DFT results

(0001) face of wurtzite-structure ZnO after hydroxylation, carrying 5.6 OH bridges per nm², surface O atom (bonded to H and 2 Zn; accepting an H bond from O; 0.2 Å above the adsorbate-free surface's top heavy atom) beside reacted acetic acid (split into C2H3O2 (on Zn) and H (on O)), surface concentration Γ = 0.92 nm⁻² by r²SCAN ΔSCF on r²SCAN+rVV10 geometries (remark: the slab has an unscreened polarization field; other products may be lower) => ΔBE_final(O 1s) vs. substrate peak 1.05 eV